compound  space group  case  functional  result  expt.
tetragonal Cd4 Mg7 Pb1 S16 Zn4  I$\bar{4}$  spin-restricted  r2SCANh  density 3.60 g/cm³  -
orthorhombic Cu1 Rb1 Se4 Sm2  Cmcm  -  r²SCAN  density 5.77 g/cm³; energy above competing phases -25 meV/atom  -
Pb7CrSn8Te16  P1  -  HSEsol  density 7.34 g/cm³; energy above competing phases 27 meV/atom  -
monoclinic Al5 Cu6  Cm  -  r²SCAN  density 5.85 g/cm³; energy above competing phases 32 meV/atom; cohesive energy 3.96 eV/atom; states at Fermi level 0.20 per eV per atom  -
tetragonal Ga2 Ge1 S1  I$\bar{4}$2d  -  r²SCAN  density 4.59 g/cm³; energy above competing phases 10 meV/atom; cohesive energy 3.50 eV/atom  -
monoclinic As2 S1 Se2  C2/m  -  r2SCAN+rVV10  density 4.76 g/cm³; energy above competing phases 36 meV/atom; cohesive energy 3.04 eV/atom  -
LiBa4CaSi8B4O28  Fmm2  -  GGA-PBEsol  density 3.57 g/cm³; energy above competing phases 36 meV/atom; states at Fermi level 0.27 per eV per atom  -
rhombohedral In2 Se6 Zn3  R3  -  r2SCAN+rVV10  density 5.38 g/cm³; energy above competing phases 18 meV/atom; cohesive energy 3.15 eV/atom  -
Sc7CrW12O48  P1  -  r²SCAN  density 4.52 g/cm³; energy above competing phases 5 meV/atom; cohesive energy 6.61 eV/atom  -
Ba2MgMoO6  Fm-3m  -  r²SCAN  density 6.15 g/cm³; energy above competing phases -38 meV/atom; cohesive energy 5.73 eV/atom  -
arsenopyrite-type FeAsSe  -  -  r2SCAN+rVV10  density 7.48 g/cm³; energy above competing phases 30 meV/atom; cohesive energy 3.80 eV/atom  density = 7.24 g/cm³ (arsenopyrite type, 298 K, X-ray density)
trigonal Ca1 Ge2 La1 Ni2  P$\bar{3}$m1  -  r²SCAN  density 5.96 g/cm³; energy above competing phases 50 meV/atom; cohesive energy 4.47 eV/atom; states at Fermi level 0.88 per eV per atom  -